DFT results

compound & space group & case & theory & remark & defect formation energy [eV] \\
\hline
Ca2Pd6As3 & P31m & neutral Ca-on-Pd antisite (10-fold site), 33-atom cell, from the pure elements & PBEsol & - & -0.01 \\
In2Al4N3P3 & P3m1 & neutral N vacancy (site 2 of 3), 48-atom cell, from the pure elements & PET-OMat-S (machine-learned potential) & - & 1.90 \\
K3TaSeTe3 & R3m & neutral Ta vacancy, 32-atom cell, from the pure elements & MACE-MPA-0 (machine-learned potential) & - & 2.63 \\
Mg7In2Ga & P3m1 & neutral In vacancy (8-fold site), 40-atom cell, from the pure elements & HSE06 & doubtful: it includes the strain energy of another functional's geometry & 1.08 \\